| compound | space group | theory | formation energy per atom [eV per atom] |
|---|---|---|---|
| Zr3Ni | P4/mmm | DFT (r2SCAN) | -0.17 |
| BaSrRh4Sn2 | P-6m2 | DFT (r2SCAN) | -0.49 |
| Mg4PdPt2Ag | R-3m | DFT (r2SCAN) | -0.70 |
| Fe3Rh2Ir6 | P-1 | DFT (r2SCAN) | -0.09 |
| Rb6PuO6 | R-3 | DFT (r2SCAN) | -1.91 |
| Mn4Pt15Sn | P4/mmm | DFT (r2SCAN) | -0.48 |
| ScNiZn3 | Pm-3m | DFT (r2SCAN) | -0.35 |
| Ba2NiIrZn6 | R-3m | DFT (r2SCAN) | -0.32 |